Simulation summary

bare TiN(100), reaction Ru(tmm)(CO)3 → Ru(tmm)(CO)2* + CO* (Ru(tmm)(CO)3 = tricarbonyl(trimethylenemethane)ruthenium) at a full inhibitor layer of pyridine (bound by pyridine → C5H4N* + ½ H2; 4.5 per nm²), less one molecule per cell,, 1.78 nm² cell | r2SCAN+rVV10 (remark: not checked against measurements) | saddle-point energy relative to the isolated reactants: 1.40 eV | Ea from the adsorbed state: 1.88 eV | ΔE‡ shift of the TS level by the inhibitor (inhibited − uninhibited, best site on each): 2.17 eV | reaction energy from the separated reactants to the adsorbed products: 0.31 eV
clean (110) facet of Mo, reaction Mo(MeCp)(CO)2(NO) → O* + C8H7MoNO2* (Mo(MeCp)(CO)2(NO) = dicarbonyl(methylcyclopentadienyl)(nitrosyl)molybdenum) at a full inhibitor layer of acetylacetone (enol) (bound by Hacac → C5H7O2* + ½ H2; 3.3 per nm²), less one molecule per cell,, cell footprint 1.54 nm² | r2SCAN+rVV10 (remark: not checked against measurements; a spectator ligand has slipped on or left its metal; from a constrained structure, not a true saddle) | saddle-point energy relative to the isolated reactants: -0.94 eV | ΔE‡ shift of the TS level by the inhibitor (inhibited − uninhibited, best site on each): 5.84 eV